Computed values

formula; system; functional; remark; result
non-crystalline In–Ga–Zn oxide with [In]:[Ga]:[Zn] = 3:1:2; "O atom (bonded to 2 In and 2 Zn; 2.61 Å from the defect) (the lower in shift of 2 such) at interstitial H (charge -1; as H on metal; nearest metals In at 1.9 Å, In at 2.0 Å, Zn at 2.3 Å, Zn at 2.8 Å and In at 3.2 Å)"; r²SCAN; "not checked against measurements; a learned potential made the glass; usually not the lowest form at this charge; without the cell's charged background, about 0.2 eV higher per unit of positive charge; with the core hole its sign may differ"; "initial-state O 1s binding-energy shift (relative to its element's mean in the defect-free film) -0.01 eV; initial-state O 1s binding-energy shift (relative to the same atom without the defect) -0.34 eV"
non-crystalline In–Ga–Zn oxide with [In]:[Ga]:[Zn] = 3:2:1; "O atom (bonded to 3 In and 2 Zn; 3.63 Å from the defect) at interstitial H (charge +1; as a hydroxyl; nearest metals Ga at 2.3 Å, Zn at 2.5 Å, Ga at 2.7 Å, In at 2.7 Å and Ga at 3.0 Å)"; r²SCAN; "not checked against measurements; a learned potential made the glass; without the cell's charged background, about 0.2 eV higher per unit of positive charge; with the core hole its sign may differ"; "initial-state O 1s binding-energy shift (relative to its element's mean in the defect-free film) 0.04 eV; initial-state O 1s binding-energy shift (relative to the same atom without the defect) 0.14 eV"
amorphous In-Zn mixed oxide with a molar In-to-Zn ratio of 5:1; "O atom (bonded to 2 In and 2 Zn; 2.52 Å from the defect) at an O vacancy with one H 3.4 Å away (charge -1; as H on metal; the missing O was bonded to 3 In and 1 Zn; the metals nearest to the vacant site are In at 1.7 Å, In at 2.0 Å, In at 2.4 Å, In at 2.5 Å and Zn at 3.7 Å)"; r²SCAN; "not checked against measurements; a learned potential made the glass; the structure isn't a minimum in HSE06; it may ionize in a larger cell; metals trap two of the electrons, and in HSE06 such forms are almost never as stable as charge +1; without the cell's charged background, about 0.2 eV higher per unit of positive charge; with the core hole its sign may differ"; "initial-state O 1s binding-energy shift (relative to its element's mean in the defect-free film) -0.55 eV; initial-state O 1s binding-energy shift (relative to the same atom without the defect) -0.15 eV"
non-crystalline In–Ga–Zn oxide with [In]:[Ga]:[Zn] = 5:1:6; "O atom (bonded to 1 In and 3 Zn; 3.08 Å from the defect) at an O vacancy (charge 0; the missing O was bonded to 3 In and 1 Zn; nearest metals Zn at 1.6 Å, In at 2.1 Å, In at 2.3 Å, In at 2.8 Å and In at 2.9 Å)"; r²SCAN; "not checked against measurements; a learned potential made the glass; with the core hole its sign may differ"; "initial-state O 1s binding-energy shift (relative to its element's mean in the defect-free film) 0.59 eV; initial-state O 1s binding-energy shift (relative to the same atom without the defect) 0.38 eV"
amorphous In-Ga-Zn oxide (In:Ga:Zn = 1:3:2); "O atom (bonded to 2 Ga and 2 Zn; 3.65 Å from the defect) at an O vacancy (charge +2; the missing O was bonded to 2 Ga and 1 Zn; nearest metals Ga at 1.9 Å, Zn at 2.6 Å, Ga at 2.6 Å, Ga at 3.3 Å and Zn at 3.4 Å)"; r²SCAN; "not checked against measurements; a learned potential made the glass; without the cell's charged background, about 0.2 eV higher per unit of positive charge; with the core hole its sign may differ"; "initial-state O 1s binding-energy shift (relative to its element's mean in the defect-free film) -0.01 eV; initial-state O 1s binding-energy shift (relative to the same atom without the defect) -0.28 eV"
amorphous Ga-Zn mixed oxide with a molar Ga-to-Zn ratio of 5:1; "O atom (bonded to 2 Ga; to 3 Ga without the defect; 2.06 Å from the defect) at an O vacancy (charge +2; the missing O was bonded to 4 Ga; nearest metals Ga at 2.0 Å, Ga at 2.1 Å, Ga at 2.3 Å, Ga at 2.4 Å and Ga at 3.6 Å)"; r²SCAN; "not checked against measurements; a learned potential made the glass; without the cell's charged background, about 0.2 eV higher per unit of positive charge; with the core hole its sign may differ"; "initial-state O 1s binding-energy shift (relative to its element's mean in the defect-free film) -0.64 eV; initial-state O 1s binding-energy shift (relative to the same atom without the defect) -0.42 eV"
amorphous Ga-Zn mixed oxide with a molar Ga-to-Zn ratio of 1:1; "O atom (bonded to 2 Ga and 1 Zn; 2.75 Å from the defect) at interstitial H (charge +1; as a hydroxyl; nearest metals Zn at 2.2 Å, Ga at 2.3 Å, Zn at 2.4 Å, Zn at 2.6 Å and Ga at 2.6 Å)"; r²SCAN; "not checked against measurements; a learned potential made the glass; without the cell's charged background, about 0.2 eV higher per unit of positive charge; with the core hole its sign may differ"; "initial-state O 1s binding-energy shift (relative to its element's mean in the defect-free film) -0.21 eV; initial-state O 1s binding-energy shift (relative to the same atom without the defect) -0.01 eV"
amorphous-phase In2O3; "O atom (bonded to 3 In; 1.83 Å from the defect) at interstitial H (charge +1; as a hydroxyl; nearest metals In at 2.5 Å, In at 2.6 Å, In at 2.7 Å, In at 2.8 Å and In at 3.0 Å)"; r²SCAN; "not checked against measurements; a learned potential made the glass; without the cell's charged background, about 0.2 eV higher per unit of positive charge; with the core hole its sign may differ"; "initial-state O 1s binding-energy shift (relative to its element's mean in the defect-free film) -0.07 eV; initial-state O 1s binding-energy shift (relative to the same atom without the defect) 0.16 eV"
non-crystalline In–Ga–Zn oxide with [In]:[Ga]:[Zn] = 1:4:1; "O atom (bonded to 1 In and 2 Ga; 3.75 Å from the defect) at interstitial H (charge -1; as H on metal; nearest metals Zn at 1.7 Å, Zn at 1.7 Å, Ga at 2.6 Å, Ga at 3.1 Å and In at 3.3 Å)"; r²SCAN; "not checked against measurements; a learned potential made the glass; usually not the lowest form at this charge; without the cell's charged background, about 0.2 eV higher per unit of positive charge; with the core hole its sign may differ"; "initial-state O 1s binding-energy shift (relative to its element's mean in the defect-free film) 0.13 eV; initial-state O 1s binding-energy shift (relative to the same atom without the defect) 0.03 eV"
amorphous In-Ga mixed oxide with a molar In-to-Ga ratio of 1:1; "O atom (bonded to 2 In and 1 Ga; 3.48 Å from the defect) at an O vacancy with one H 2.6 Å away (charge -1; as H on metal; the missing O was bonded to 2 In and 1 Ga; the metals nearest to the vacant site are Ga at 1.6 Å, In at 1.9 Å, In at 2.0 Å, Ga at 3.6 Å and In at 3.7 Å)"; r²SCAN; "not checked against measurements; a learned potential made the glass; metals trap two of the electrons, and in HSE06 such forms are almost never as stable as charge +1; without the cell's charged background, about 0.2 eV higher per unit of positive charge; with the core hole its sign may differ"; "initial-state O 1s binding-energy shift (relative to its element's mean in the defect-free film) -0.20 eV; initial-state O 1s binding-energy shift (relative to the same atom without the defect) -0.09 eV"
amorphous In-Zn mixed oxide with a molar In-to-Zn ratio of 1:3; "O atom (bonded to 2 In and 2 Zn; 2.93 Å from the defect) at an O vacancy holding two H (charge 0; as two H on metals; the missing O was bonded to 1 In and 3 Zn; nearest metals In at 2.0 Å, Zn at 2.1 Å, Zn at 2.1 Å, Zn at 2.3 Å and In at 3.3 Å)"; r²SCAN; "not checked against measurements; a learned potential made the glass; with the core hole its sign may differ"; "initial-state O 1s binding-energy shift (relative to its element's mean in the defect-free film) 0.45 eV; initial-state O 1s binding-energy shift (relative to the same atom without the defect) -0.08 eV"
amorphous In-Zn mixed oxide with a molar In-to-Zn ratio of 2:1; "O atom (of a hydroxyl; neighbours Zn at 1.98 Å (which has 4 O), In at 2.23 Å (6 O), In at 2.27 Å (6 O); H at 0.969 Å; 0.97 Å from the defect) at an O vacancy holding two H (charge +2; as one H on metal and a hydroxyl; the missing O was bonded to 3 In and 1 Zn; nearest metals In at 2.1 Å, In at 2.1 Å, In at 2.6 Å, Zn at 2.9 Å and In at 3.2 Å)"; r²SCAN; "not checked against measurements; a learned potential made the glass; without the cell's charged background, about 0.2 eV higher per unit of positive charge; with the core hole its sign may differ"; "initial-state O 1s binding-energy shift (relative to its element's mean in the defect-free film) 1.18 eV; initial-state O 1s binding-energy shift (relative to the same atom without the defect) 1.88 eV"
amorphous-phase Ga2O3; "O atom (bonded to 3 Ga; 3.37 Å from the defect) at interstitial H (charge -1; as a hydroxyl; nearest metals Ga at 2.5 Å, Ga at 2.5 Å, Ga at 2.8 Å, Ga at 2.9 Å and Ga at 3.1 Å)"; r²SCAN; "not checked against measurements; a learned potential made the glass; metals trap two of the electrons; without the cell's charged background, about 0.2 eV higher per unit of positive charge; with the core hole its sign may differ"; "initial-state O 1s binding-energy shift (relative to its element's mean in the defect-free film) -0.55 eV; initial-state O 1s binding-energy shift (relative to the same atom without the defect) -0.10 eV"
amorphous In-Ga mixed oxide with a molar In-to-Ga ratio of 1:2; "O atom (bonded to 2 In and 1 Ga; 3.76 Å from the defect) at an O vacancy (charge 0; the missing O was bonded to 2 In and 2 Ga; nearest metals Ga at 1.5 Å, In at 1.8 Å, In at 2.2 Å, Ga at 2.5 Å and Ga at 3.7 Å)"; r²SCAN; "not checked against measurements; a learned potential made the glass; with the core hole its sign may differ"; "initial-state O 1s binding-energy shift (relative to its element's mean in the defect-free film) -0.41 eV; initial-state O 1s binding-energy shift (relative to the same atom without the defect) -0.09 eV"
non-crystalline In–Ga–Zn oxide with [In]:[Ga]:[Zn] = 2:1:2; "O atom (bonded to 2 In and 1 Ga; 3.26 Å from the defect) at an O vacancy holding one H (charge +1; as H on metal; the missing O was bonded to 3 In and 1 Zn; nearest metals In at 1.8 Å, Zn at 2.0 Å, In at 2.2 Å, Ga at 3.5 Å and Zn at 3.7 Å)"; r²SCAN; "not checked against measurements; a learned potential made the glass; includes a lasting rearrangement of the glass; without the cell's charged background, about 0.2 eV higher per unit of positive charge; with the core hole its sign may differ"; "initial-state O 1s binding-energy shift (relative to its element's mean in the defect-free film) 0.14 eV; initial-state O 1s binding-energy shift (relative to the same atom without the defect) 0.07 eV"
amorphous Ga-Zn oxide (Ga:Zn = 1:2); "O atom (bonded to 1 Ga and 2 Zn; 3.31 Å from the defect) at an O vacancy holding one H (charge +1; as H on metal; the missing O was bonded to 1 Ga and 2 Zn; nearest metals Ga at 1.8 Å, Zn at 1.9 Å, Zn at 2.6 Å, Zn at 3.4 Å and Ga at 3.4 Å)"; r²SCAN; "not checked against measurements; a learned potential made the glass; without the cell's charged background, about 0.2 eV higher per unit of positive charge; with the core hole its sign may differ"; "initial-state O 1s binding-energy shift (relative to its element's mean in the defect-free film) -0.24 eV; initial-state O 1s binding-energy shift (relative to the same atom without the defect) 0.06 eV"
amorphous-phase InGaZnO4; "O atom (bonded to 1 In, 1 Ga and 1 Zn; 2.69 Å from the defect) at interstitial H (charge -1; as H on metal; nearest metals In at 1.8 Å, In at 2.2 Å, Zn at 2.4 Å, Ga at 3.1 Å and Ga at 3.3 Å)"; r²SCAN; "not checked against measurements; a learned potential made the glass; usually not the lowest form at this charge; includes a lasting rearrangement of the glass; without the cell's charged background, about 0.2 eV higher per unit of positive charge; with the core hole its sign may differ"; "initial-state O 1s binding-energy shift (relative to its element's mean in the defect-free film) 0.18 eV; initial-state O 1s binding-energy shift (relative to the same atom without the defect) -0.11 eV"
non-crystalline In–Ga–Zn oxide with [In]:[Ga]:[Zn] = 10:1:1; "O atom (bonded to 2 In, 1 Ga and 1 Zn; to 3 In and 1 Ga without the defect; 2.40 Å from the defect) at an O vacancy holding two H (charge +2; as one H on metal and a hydroxyl; the missing O was bonded to 2 Ga and 1 Zn; nearest metals Ga at 1.8 Å, Zn at 1.9 Å, Ga at 2.8 Å, Ga at 3.2 Å and In at 3.5 Å)"; r²SCAN; "not checked against measurements; a learned potential made the glass; without the cell's charged background, about 0.2 eV higher per unit of positive charge; with the core hole its sign may differ"; "initial-state O 1s binding-energy shift (relative to its element's mean in the defect-free film) 0.75 eV; initial-state O 1s binding-energy shift (relative to the same atom without the defect) 0.53 eV"
amorphous In-Ga mixed oxide with a molar In-to-Ga ratio of 1:5; "O atom (bonded to 3 Ga; 2.77 Å from the defect) (the lower in shift of 2 such) at an O vacancy with one H 2.9 Å away (charge -1; as H on metal; the missing O was bonded to 4 Ga; the metals nearest to the vacant site are Ga at 1.4 Å, Ga at 1.5 Å, Ga at 2.4 Å, Ga at 3.5 Å and Ga at 3.8 Å)"; r²SCAN; "not checked against measurements; a learned potential made the glass; metals trap two of the electrons, and in HSE06 such forms are almost never as stable as charge +1; without the cell's charged background, about 0.2 eV higher per unit of positive charge; with the core hole its sign may differ"; "initial-state O 1s binding-energy shift (relative to its element's mean in the defect-free film) 0.26 eV; initial-state O 1s binding-energy shift (relative to the same atom without the defect) 0.39 eV"
non-crystalline In–Ga–Zn oxide with [In]:[Ga]:[Zn] = 2:3:1; "O atom (neighbours Ga at 1.81 Å (which has 4 O), In at 2.14 Å (5 O), In at 2.17 Å (4 O); 3.38 Å from the defect) at an O vacancy (charge 0; the missing O was bonded to 3 In; nearest metals In at 1.8 Å, In at 2.0 Å, In at 2.5 Å, Zn at 3.4 Å and Ga at 3.5 Å)"; r²SCAN; "not checked against measurements; a learned potential made the glass; with the core hole its sign may differ"; "initial-state O 1s binding-energy shift (relative to its element's mean in the defect-free film) -0.57 eV; initial-state O 1s binding-energy shift (relative to the same atom without the defect) -0.45 eV"
non-crystalline In–Ga–Zn oxide with [In]:[Ga]:[Zn] = 1:1:2; "O atom (bonded to 1 In, 1 Ga and 2 Zn; 3.57 Å from the defect) at an O vacancy (charge +2; the missing O was bonded to 2 In and 2 Zn; nearest metals Zn at 2.3 Å, In at 2.3 Å, In at 2.3 Å, Zn at 2.8 Å and Zn at 3.2 Å)"; r²SCAN; "not checked against measurements; a learned potential made the glass; without the cell's charged background, about 0.2 eV higher per unit of positive charge; with the core hole its sign may differ"; "initial-state O 1s binding-energy shift (relative to its element's mean in the defect-free film) 0.36 eV; initial-state O 1s binding-energy shift (relative to the same atom without the defect) 0.29 eV"
amorphous In-Zn mixed oxide with a molar In-to-Zn ratio of 1:2; "O atom (bonded to 1 In and 3 Zn; 3.40 Å from the defect) at an O vacancy holding two H (charge 0; as two H on metals; the missing O was bonded to 2 In and 1 Zn; nearest metals Zn at 1.8 Å, In at 1.9 Å, In at 2.4 Å, In at 3.1 Å and Zn at 3.6 Å)"; r²SCAN; "not checked against measurements; a learned potential made the glass; with the core hole its sign may differ"; "initial-state O 1s binding-energy shift (relative to its element's mean in the defect-free film) 0.49 eV; initial-state O 1s binding-energy shift (relative to the same atom without the defect) 0.32 eV"
non-crystalline In–Ga–Zn oxide with [In]:[Ga]:[Zn] = 1:2:1; "O atom (bonded to 3 Ga; 3.84 Å from the defect) at an O vacancy (charge +2; the missing O was bonded to 1 In, 1 Ga and 1 Zn; nearest metals In at 2.1 Å, Zn at 2.3 Å, Ga at 2.6 Å, Ga at 3.7 Å and Ga at 3.9 Å)"; r²SCAN; "not checked against measurements; a learned potential made the glass; without the cell's charged background, about 0.2 eV higher per unit of positive charge; with the core hole its sign may differ"; "initial-state O 1s binding-energy shift (relative to its element's mean in the defect-free film) 0.13 eV; initial-state O 1s binding-energy shift (relative to the same atom without the defect) -0.04 eV"
amorphous In-Ga mixed oxide with a molar In-to-Ga ratio of 2:1; O vacancy holding one H (charge +1); r²SCAN; "not checked against measurements; a learned potential made the glass; without the cell's charged background, about 0.2 eV higher per unit of positive charge; with the core hole its sign may differ; some sites aren't minima in HSE06; some sites include a lasting rearrangement of the glass"; "initial-state O 1s binding-energy shift (averaged over the O within 4 Å of the defect, relative to the same atoms without it, mean over 24 sites) 0.09 eV; initial-state O 1s binding-energy shift (averaged over the O within 4 Å of the defect, relative to the same atoms without it, lowest of 24 sites) -0.12 eV; initial-state O 1s binding-energy shift (averaged over the O within 4 Å of the defect, relative to the same atoms without it, highest of 24 sites) 0.22 eV"